We ran PBEsol on Hf2SnTiO8 (Cmm2) and found that its transverse wave speed c_T in a polycrystalline solid is 3.636 km s⁻¹ and its Debye temperature from elastic constants is 529.9 K.

We ran LDA on Rb3AgI2 (Immm) and found that its transverse wave speed c_T in a polycrystalline solid is 1.188 km s⁻¹ and its Debye temperature from elastic constants is 112.1 K.

When Ru2Rh4In5Ga (I4mm) is calculated with PET-OMat-S (machine-learned potential), the transverse wave speed c_T in a polycrystalline solid is 2.417 km s⁻¹ and the Debye temperature from elastic constants is 316.8 K.

We ran PET-OMat-S (machine-learned potential) on ZnCd2HgS4 (P-42m) and found that its transverse wave speed c_T in a polycrystalline solid is 2.004 km s⁻¹ and its Debye temperature from elastic constants is 229.8 K.

When Hf2ZnGa5 (Cmmm) is calculated with PBEsol, the transverse wave speed c_T in a polycrystalline solid is 2.771 km s⁻¹ and the Debye temperature from elastic constants is 358.9 K.

When HfNbVN3 (P312) is calculated with PBEsol, the transverse wave speed c_T in a polycrystalline solid is 4.194 km s⁻¹ and the Debye temperature from elastic constants is 635.4 K.

We ran PBEsol on Cu2GeSeTe2 (Cmc21) and found that its transverse wave speed c_T in a polycrystalline solid is 1.935 km s⁻¹ and its Debye temperature from elastic constants is 222.6 K.

When CdZn2HgSTe3 (Amm2) is calculated with Stillinger-Weber (force field), the transverse wave speed c_T in a polycrystalline solid is 1.868 km s⁻¹ and the Debye temperature from elastic constants is 204.0 K.

When Ga2Al2Bi3Sb (C2) is calculated with PBEsol, the transverse wave speed c_T in a polycrystalline solid is 1.931 km s⁻¹ and the Debye temperature from elastic constants is 203.6 K.

We ran r2SCAN on InGaPAs (P2221) and found that its transverse wave speed c_T in a polycrystalline solid is 2.828 km s⁻¹ and its Debye temperature from elastic constants is 323.7 K.

We ran PET-OMat-S (machine-learned potential) on MgCdGe2BiAs3 (P1) and found that its transverse wave speed c_T in a polycrystalline solid is 1.957 km s⁻¹ and its Debye temperature from elastic constants is 214.0 K.

We ran PET-OMat-S (machine-learned potential) on Ti3RuPt2Fe3Al3 (Imm2) and found that its transverse wave speed c_T in a polycrystalline solid is 3.250 km s⁻¹ and its Debye temperature from elastic constants is 452.9 K.

When BaSr5Ga6 (Cm) is calculated with PBEsol, the transverse wave speed c_T in a polycrystalline solid is 1.926 km s⁻¹ and the Debye temperature from elastic constants is 197.3 K.

We ran PET-MAD-S 1.6 (machine-learned potential) on Na2Ag2Cl3Br (P4/mmm) and found that its transverse wave speed c_T in a polycrystalline solid is 1.764 km s⁻¹ and its Debye temperature from elastic constants is 208.5 K.

When Na3LiH4 (Pm-3m) is calculated with PBEsol, the transverse wave speed c_T in a polycrystalline solid is 4.172 km s⁻¹ and the Debye temperature from elastic constants is 588.0 K.

When Li3AsSe3S (Cm) is calculated with PBEsol, the transverse wave speed c_T in a polycrystalline solid is 1.621 km s⁻¹ and the Debye temperature from elastic constants is 192.8 K.

We ran PET-OMat-S (machine-learned potential) on Ta4RhAu3 (I4/mmm) and found that its transverse wave speed c_T in a polycrystalline solid is 2.193 km s⁻¹ and its Debye temperature from elastic constants is 283.8 K.

When CaLaIrIn (Amm2) is calculated with HSE06, the transverse wave speed c_T in a polycrystalline solid is 1.846 km s⁻¹ and the Debye temperature from elastic constants is 204.5 K.

When SrCa5Ga4As8 (C2) is calculated with PET-MAD-S 1.6 (machine-learned potential), the transverse wave speed c_T in a polycrystalline solid is 2.552 km s⁻¹ and the Debye temperature from elastic constants is 289.5 K.

We ran PBEsol on Tl2In3P3S3 (Pm) and found that its transverse wave speed c_T in a polycrystalline solid is 1.558 km s⁻¹ and its Debye temperature from elastic constants is 173.7 K.

We ran EAM (force field) on Mo2CoPt5 (Amm2) and found that its transverse wave speed c_T in a polycrystalline solid is 1.710 km s⁻¹ and its Debye temperature from elastic constants is 233.8 K.

When BaAgO4 (P-1) is calculated with PBEsol (remark: doubtful: it relaxed to a cell whose proportions differ from the given one's by over 8%), the transverse wave speed c_T in a polycrystalline solid is 1.732 km s⁻¹ and the Debye temperature from elastic constants is 231.7 K.

When Ag4TiTe3S (Cm) is calculated with PBEsol, the transverse wave speed c_T in a polycrystalline solid is 1.570 km s⁻¹, the Debye temperature from elastic constants is 177.4 K and the directional harmonic mean hole mass ⟨1/m_h*⟩⁻¹ is 0.880 m_0.

We ran HISS on HgZn2SeTe2 (Imm2) and found that its transverse wave speed c_T in a polycrystalline solid is 1.908 km s⁻¹ and its Debye temperature from elastic constants is 208.0 K.

When Cr2FeIr9 (P-3m1) is calculated with MACE-MPA-0 (machine-learned potential), the transverse wave speed c_T in a polycrystalline solid is 3.446 km s⁻¹ and the Debye temperature from elastic constants is 471.6 K.

When PbGe5SiC (Pmm2) is calculated with PET-OMAD-S (machine-learned potential), the transverse wave speed c_T in a polycrystalline solid is 2.482 km s⁻¹ and the Debye temperature from elastic constants is 299.0 K.

We ran r2SCAN on Ag2PbZrS2Se2 (C2) and found that its transverse wave speed c_T in a polycrystalline solid is 1.027 km s⁻¹ and its Debye temperature from elastic constants is 116.3 K.

We ran PBEsol on Pb4Cd2Se3Te3 (Cm) and found that its transverse wave speed c_T in a polycrystalline solid is 1.605 km s⁻¹ and its Debye temperature from elastic constants is 174.9 K.

We ran PBEsol on Ti2SnGeO8 (Cmmm) and found that its transverse wave speed c_T in a polycrystalline solid is 4.480 km s⁻¹ and its Debye temperature from elastic constants is 677.0 K.

We ran PBEsol on InAl4N5 (R3m) and found that its transverse wave speed c_T in a polycrystalline solid is 4.744 km s⁻¹ and its Debye temperature from elastic constants is 698.6 K.

We ran PBEsol on Cs3KLi4O4 (P1) and found that its transverse wave speed c_T in a polycrystalline solid is 1.184 km s⁻¹ and its Debye temperature from elastic constants is 136.8 K.

We ran r2SCAN on FePb2 (I4/mcm) and found that its transverse wave speed c_T in a polycrystalline solid is 1.516 km s⁻¹ and its Debye temperature from elastic constants is 177.7 K.